| Compound | Symmetry | Theory | Result |
|---|---|---|---|
| tetragonal Al4Rh5V | P4/mmm, No. 123 | r2SCAN meta-GGA | C11 361 GPa; C12 88.3 GPa; C13 184 GPa; C33 280 GPa; C44 128 GPa; C66 114 GPa |
| monoclinic Au6Pd2Cr | C2/m, No. 12 | r2SCAN meta-GGA | C46 -0.7 GPa |
| monoclinic MoAg2Te4O12 | C2/c, No. 15 | r2SCAN meta-GGA | C11 89.6 GPa; C12 41.3 GPa; C13 28.0 GPa; C22 57.3 GPa; C23 22.2 GPa; C33 59.2 GPa |
| monoclinic GaBaN | C2/m, No. 12 | r2SCAN meta-GGA | C11 92.6 GPa; C12 26.5 GPa; C13 30.0 GPa; C22 84.9 GPa; C23 31.7 GPa; C33 74.2 GPa |
| triclinic Gd3La13O24 | P1, No. 1 | r2SCAN meta-GGA | C24 -0.1 GPa; C25 0.4 GPa; C26 -6.5 GPa; C34 2.5 GPa; C35 1.9 GPa; C36 8.1 GPa |
| orthorhombic In4IrRhLa2 | Amm2, No. 38 | r2SCAN meta-GGA | C44 13.1 GPa; C55 44.7 GPa; C66 63.7 GPa |
| monoclinic Tc3K2S6 | C2/c, No. 15 | r2SCAN meta-GGA | C44 26.1 GPa; C55 15.6 GPa; C66 23.7 GPa; C15 -1.8 GPa; C25 1.4 GPa; C35 4.0 GPa |
| Ag7Ga3 | C2/m | r2SCAN meta-GGA | C11 135 GPa; C12 87.2 GPa; C13 66.0 GPa; C22 110 GPa; C23 84.9 GPa; C33 133 GPa |